Computed values

[DFT (LDA)] Zr₇Te (Fm3̄m, cubic), bromine replacing tellurium, substituted fraction x = 1/4: mean density of states in a window of roughly ±0.4 eV centred on E_F = 1.253 states/eV per atom
[hybrid DFT (HSE06)] SrNi₂Al₉ (P6/mmm, hexagonal), neutral missing aluminum atom (2-fold site), 24 atoms per supercell: mean density of states in a window of roughly ±0.4 eV centred on E_F = 0.208 states/eV per atom
[hybrid DFT (HSE06)] NiCu₆Zn (P4/mmm, tetragonal), silver replacing copper (site 1 of 2), substituted fraction x = 1/24: mean density of states in a window of roughly ±0.4 eV centred on E_F = 0.262 states/eV per atom
[hybrid DFT (HSE06)] In3Se2S2 (R3m), N substituting for S (site 1 of 2), 1 in 8: mean density of states in a window of roughly ±0.4 eV centred on E_F = 0.129 states/eV per atom
[BEEF-vdW] CaPdAs₂ (P2₁/m, monoclinic): mean density of states in a window of roughly ±0.4 eV centred on E_F = 0.352 states/eV per atom
[hybrid DFT (HSE06)] Au₅In (P4/mmm, tetragonal), zinc replacing gold (next to 9 Au and 1 In), substituted fraction x = 1/20: mean density of states in a window of roughly ±0.4 eV centred on E_F = 0.264 states/eV per atom
[MS-PBEl] Ru₂CoNiAl₄ (P4/mmm, tetragonal): mean density of states in a window of roughly ±0.4 eV centred on E_F = 0.248 states/eV per atom
[DFT (r2SCAN)] IrCuAl₂ (Fm3̄m, cubic), gallium replacing aluminum, substituted fraction x = 1/16: mean density of states in a window of roughly ±0.4 eV centred on E_F = 0.360 states/eV per atom
[DFT-PBEsol] IrAl5 (I4/mcm), neutral Ir vacancy, 48-atom cell: mean density of states in a window of roughly ±0.4 eV centred on E_F = 0.343 states/eV per atom
[r²SCAN+D3(BJ)-ATM] 1T-PtSe2 (P-3m1), neutral Pt interstitial, 27-atom cell: mean density of states in a window of roughly ±0.4 eV centred on E_F = 0.291 states/eV per atom
[optPBE-vdW] Sc₆Ge₂PS₃ (C2/m, monoclinic), neutral missing germanium atom, 36 atoms per supercell: mean density of states in a window of roughly ±0.4 eV centred on E_F = 0.341 states/eV per atom
[v2-sregTM] Mg₂Au (Pnma, orthorhombic), neutral missing magnesium atom (site 2 of 2), 24 atoms per supercell: mean density of states in a window of roughly ±0.4 eV centred on E_F = 0.341 states/eV per atom
[DFT (r2SCAN)] Ba₂InTe₄ (P2₁/m, monoclinic), neutral indium-on-tellurium antisite defect (site 2 of 3), 28 atoms per supercell (remark: doubtful): mean density of states in a window of roughly ±0.4 eV centred on E_F = 0.172 states/eV per atom
[DFT-PBEsol] Sc₂ZrNiCu₂Al₃ (Amm2, orthorhombic), neutral carbon interstitial, 36 atoms per supercell: mean density of states in a window of roughly ±0.4 eV centred on E_F = 0.603 states/eV per atom
[DFT (r2SCAN)] Ti₃Nb₂C₄ (C2/m, monoclinic): mean density of states in a window of roughly ±0.4 eV centred on E_F = 0.339 states/eV per atom
[optB88-vdW] MgPt₂Zn₂Ga₂ (R3̄m, rhombohedral): mean density of states in a window of roughly ±0.4 eV centred on E_F = 0.263 states/eV per atom
[r²SCAN+D3(BJ)] Ba₂YAg₃Bi₄ (P4̄m2, tetragonal), neutral hydrogen interstitial, 30 atoms per supercell: mean density of states in a window of roughly ±0.4 eV centred on E_F = 0.313 states/eV per atom
[rev-vdW-DF2] ZrPd6Si4 (P-6m2), Cd substituting for Pd (11-fold site), 1 in 36: mean density of states in a window of roughly ±0.4 eV centred on E_F = 0.394 states/eV per atom
[SG4] Sr5Ga5Bi (P-6m2), neutral Sr vacancy (5-fold site), 33-atom cell: mean density of states in a window of roughly ±0.4 eV centred on E_F = 0.367 states/eV per atom
[DFT (LDA)] AlB2-type WB₂: mean density of states in a window of roughly ±0.4 eV centred on E_F = 0.420 states/eV per atom
[MS1] Ni2Al9 (P21/c), Hg substituting for Al (site 5 of 5), 1 in 36: mean density of states in a window of roughly ±0.4 eV centred on E_F = 0.314 states/eV per atom
[DFT-PBEsol] Hf₂ZrC₃ (C2/m, monoclinic), neutral missing carbon atom (next to 3 Hf and 3 Zr), 24 atoms per supercell: mean density of states in a window of roughly ±0.4 eV centred on E_F = 0.215 states/eV per atom
[DFT-PBEsol] Hf₂FeIr (Fm3̄m, cubic), titanium replacing hafnium, substituted fraction x = 1/16: mean density of states in a window of roughly ±0.4 eV centred on E_F = 0.582 states/eV per atom, spin polarization P close to the Fermi level = 38.00 %, net spin magnetisation per cell = 7.329 μB, largest on-site spin moment = 1.288 μB
[r²SCAN+SOC] ordered Ta₀.₁₂₅Nb₀.₈₇₅P (Cmm2, orthorhombic): mean density of states in a window of roughly ±0.4 eV centred on E_F = 0.224 states/eV per atom